Computed values

According to r²SCAN+rVV10, Ru(0001), with a quarter layer of O in hcp hollows (2×2), after adsorbing 4.0 Cl per nm² (1.01 nm² cell) (remark: a rebuilt layer, which a real surface needn't reach; from a provisional projection) has a bond-averaged Cl-Ru ICOHP for added Cl atoms with Ru coordination number 3 of -1.77 eV and an ICOBI_avg (Cl–Ru) for added Cl with 3 Cl–Ru bonds of 0.26.